First-principles data

| compound | functional | remark | vacancy formation energy Ev^f (Ti) [eV] |
|---|---|---|---|
| GB self-diffusion in hcp Ti (along the (11-21)[1-100] symmetric tilt GB) | PBEsol | the same calculation in r2SCAN missed its lab check | 1.59 |